| formula | space group | case | functional | result |
|---|---|---|---|---|
| AuSn | P21/m | 197Au Mössbauer spectrum | DFT (r2SCAN) | ΔEQ(Au) 0.81 mm/s; Vzz(Au) 7.06 ×10²¹ V/m²; (Vxx − Vyy)/Vzz at the Au site 0.69 |
| Al₄PdIr₂La | R3̄m | 193Ir Mössbauer spectrum | DFT (r2SCAN) | ΔEQ(Ir) 0.46 mm/s; Vzz(Ir) 3.00 ×10²¹ V/m²; (Vxx − Vyy)/Vzz at the Ir site 0.00 |
| Al₃Ir₂NiTi₂Zr | Amm2 | 193Ir Mössbauer spectrum | DFT (r2SCAN) | ΔEQ(Ir) 5.29 mm/s; Vzz(Ir) 34.2 ×10²¹ V/m²; (Vxx − Vyy)/Vzz at the Ir site 0.11 |
| AuAg₇Pd₄ | P1̄ | 197Au Mössbauer spectrum | DFT (r2SCAN) | ΔEQ(Au) -0.85 mm/s; Vzz(Au) -7.98 ×10²¹ V/m²; (Vxx − Vyy)/Vzz at the Au site 0.06 |
| GeIrTe₄ | C2/m | 193Ir Mössbauer spectrum | r2SCAN+rVV10 | ΔEQ(Ir) 1.26 mm/s; Vzz(Ir) 7.69 ×10²¹ V/m²; (Vxx − Vyy)/Vzz at the Ir site 0.62 |
| AuNb₂C | R3m | 197Au Mössbauer spectrum | DFT (r2SCAN) | ΔEQ(Au) -3.72 mm/s; Vzz(Au) -35.0 ×10²¹ V/m²; (Vxx − Vyy)/Vzz at the Au site 0.00 |
| AuCuRb₂Br₂Cl₄ | I4/mmm | 197Au Mössbauer spectrum | r2SCAN+rVV10 | ΔEQ(Au) -0.09 mm/s; Vzz(Au) -0.82 ×10²¹ V/m²; (Vxx − Vyy)/Vzz at the Au site 0.00 |
| IrCo₈S₈ | Fm3̄m | 193Ir Mössbauer spectrum | DFT (r2SCAN) | ΔEQ(Ir) 0.14 mm/s; Vzz(Ir) 0.90 ×10²¹ V/m²; (Vxx − Vyy)/Vzz at the Ir site 0.00 |
| IrNiCa₂N₂ | P4₂/mnm | 193Ir Mössbauer spectrum | DFT (r2SCAN) | ΔEQ(Ir) -8.88 mm/s; Vzz(Ir) -57.6 ×10²¹ V/m²; (Vxx − Vyy)/Vzz at the Ir site 0.02 |
| InAu₄Sr₃ | Immm | 197Au Mössbauer spectrum | DFT (r2SCAN) | ΔEQ(Au) -3.29 mm/s; Vzz(Au) -30.7 ×10²¹ V/m²; (Vxx − Vyy)/Vzz at the Au site 0.26 |
| AuPd₈Sr₃ | R3̄m | 197Au Mössbauer spectrum | DFT (r2SCAN) | ΔEQ(Au) -3.60 mm/s; Vzz(Au) -33.9 ×10²¹ V/m²; (Vxx − Vyy)/Vzz at the Au site 0.00 |
| AuCuIrMg₃Y₃ | P6̄ | 197Au Mössbauer spectrum | DFT (r2SCAN) | ΔEQ(Au) 1.62 mm/s; Vzz(Au) 15.3 ×10²¹ V/m²; (Vxx − Vyy)/Vzz at the Au site 0.00 |
| AuMoV | C2/m | 197Au Mössbauer spectrum | DFT (r2SCAN) | ΔEQ(Au) -1.38 mm/s; Vzz(Au) -11.6 ×10²¹ V/m²; (Vxx − Vyy)/Vzz at the Au site 0.87 |
| IrIn4S | Imma | 193Ir Mössbauer spectrum | DFT (r2SCAN) | ΔEQ(Ir) 2.35 mm/s; Vzz(Ir) 13.3 ×10²¹ V/m²; (Vxx − Vyy)/Vzz at the Ir site 0.98 |
| AuNi₂AgO₄ | P6̄m2 | 197Au Mössbauer spectrum | DFT (r2SCAN) | ΔEQ(Au) -2.73 mm/s; Vzz(Au) -25.8 ×10²¹ V/m²; (Vxx − Vyy)/Vzz at the Au site 0.00 |
| AuPd₅Sc₄ | C2/m | 197Au Mössbauer spectrum | DFT (r2SCAN) | ΔEQ(Au) 2.79 mm/s; Vzz(Au) 23.0 ×10²¹ V/m²; (Vxx − Vyy)/Vzz at the Au site 0.96 |